Computed values

## BiCuO(AsO4) (P-1, triclinic)
DFT (r2SCAN) results
elastic tensor component C45: 3.2 GPa
elastic tensor component C46: 5.9 GPa
elastic tensor component C56: 8.6 GPa